Calculated properties

PbClF [F-43m] / r²SCAN / magnetization M 0.00 μB/atom
Ca3MgPd [Pm-3m] / r²SCAN / magnetization M 0.00 μB/atom
half-Heusler DyPdBi / r²SCAN (remark: 4f moments left out) / magnetization M 0.00 μB/atom
SiICl [P2_1/m] / r2SCAN+D4 / magnetization M 0.00 μB/atom